Computed values

| Formula | Space group | System | Method | Remark | Result |
|---|---|---|---|---|---|
| monoclinic ordered Sn<sub>0.6</sub>Ge<sub>0.4</sub> | Cm | Si<sub>Ge</sub> (next to 4 Ge and 4 Sn), 25% Si | HSE03 | - | density of states N(E) averaged over approximately E<sub>F</sub> ± 0.4 eV 0.397 states/eV per atom |
| tetragonal ZnNi<sub>2</sub>Se<sub>4</sub> | I4<sub>1</sub>/amd | Zn<sub>i</sub> (q = 0), 28-atom cell | vdW-DF3-opt2 | doubtful: a label or description may not fit the structure that was computed | density of states N(E) averaged over approximately E<sub>F</sub> ± 0.4 eV 0.619 states/eV per atom |
| HfZrTi3N5 | R3m | neutral Ti-on-Hf antisite, 40-atom cell | DFT (PBEsol) | - | density of states N(E) averaged over approximately E<sub>F</sub> ± 0.4 eV 0.391 states/eV per atom |
| tetragonal Ti<sub>3</sub>PtO | I4/mcm | Zr<sub>Ti</sub> (15-fold site), 16.7% Zr | r²SCAN+rVV10 | - | density of states N(E) averaged over approximately E<sub>F</sub> ± 0.4 eV 0.920 states/eV per atom |
| Ru2Al3 | I4/mmm | Bi substituting for Al (next to 6 Al and 8 Ru), 1 in 15 | v2-sregTM | - | density of states N(E) averaged over approximately E<sub>F</sub> ± 0.4 eV 0.240 states/eV per atom |
| Mg2Rh6C | Fm-3m | - | AM05 | - | density of states N(E) averaged over approximately E<sub>F</sub> ± 0.4 eV 0.779 states/eV per atom |
| rhombohedral BaAuZnIn | R3m | - | HSE06 hybrid DFT | - | density of states N(E) averaged over approximately E<sub>F</sub> ± 0.4 eV 0.568 states/eV per atom |
| tetragonal NiPtSi<sub>4</sub> | P4/mmm | - | TM | - | density of states N(E) averaged over approximately E<sub>F</sub> ± 0.4 eV 0.310 states/eV per atom; NiSi<sub>2</sub>–PtSi<sub>2</sub> mixing energy (Fm-3m endmembers as reference) 25.16 meV/atom |
| tetragonal indium (In) | I4/mmm | substitutional vanadium atom, 1 in 32 | HISS | - | density of states N(E) averaged over approximately E<sub>F</sub> ± 0.4 eV 0.386 states/eV per atom; spin polarisation near the Fermi level 2.28 %; total spin magnetic moment of the cell 3.571 μ_B; maximum spin magnetic moment on a single atom 3.333 μ_B |
| Fe5Si3 | P63/mcm | Ti substituting for Fe (15-fold site), 1 in 20 | DFT (PBEsol) | - | density of states N(E) averaged over approximately E<sub>F</sub> ± 0.4 eV 0.870 states/eV per atom; spin polarisation near the Fermi level -27.59 %; total spin magnetic moment of the cell 25.01 μ_B; maximum spin magnetic moment on a single atom 1.897 μ_B |
| monoclinic Cs<sub>2</sub>TaBr<sub>2</sub>I<sub>4</sub> | C2/m | K<sub>Cs</sub>, 1 in 8 | WC | - | density of states N(E) averaged over approximately E<sub>F</sub> ± 0.4 eV 0.749 states/eV per atom |
| rhombohedral CaLaTi<sub>2</sub>O<sub>6</sub> | R32 | - | DFT-LDA | - | density of states N(E) averaged over approximately E<sub>F</sub> ± 0.4 eV 0.275 states/eV per atom |
| tetragonal La<sub>5</sub>GaSe<sub>4</sub> | I4/m | - | DFT (PBEsol) | - | density of states N(E) averaged over approximately E<sub>F</sub> ± 0.4 eV 0.502 states/eV per atom |
| rhombohedral Rh<sub>2</sub>AgSn<sub>4</sub> | R-3m | Ru<sub>Rh</sub>, 1 in 8 | DFT (PBEsol) | - | density of states N(E) averaged over approximately E<sub>F</sub> ± 0.4 eV 0.438 states/eV per atom |
| orthorhombic Cu<sub>3</sub>Au<sub>3</sub>In<sub>2</sub> | Pmmm | - | r2SCAN meta-GGA | - | density of states N(E) averaged over approximately E<sub>F</sub> ± 0.4 eV 0.288 states/eV per atom |
| tetragonal Pt<sub>2</sub>CuAl | P4/mmm | Sc<sub>Cu</sub>, 1 in 8 | r2SCAN meta-GGA | - | density of states N(E) averaged over approximately E<sub>F</sub> ± 0.4 eV 0.248 states/eV per atom |